DFT results

[GGA-PBE] tetragonal CuHfSi2 (P4/nmm, no. 129): total magnetic moment per atom = 0.00 μ_B/atom
[r²SCAN] tetragonal Au3Pt9Fe4 (P4/mmm, no. 123): cell volume per atom = 15.1 Å^3/atom
[r2SCAN+rVV10] orthorhombic magnesium sulfate (Cmcm, no. 63): shear modulus of elasticity = 58 GPa, Young modulus = 141 GPa
[r²SCAN] KCrH3 (Pm-3m): enthalpy of formation = -0.16 eV atom⁻¹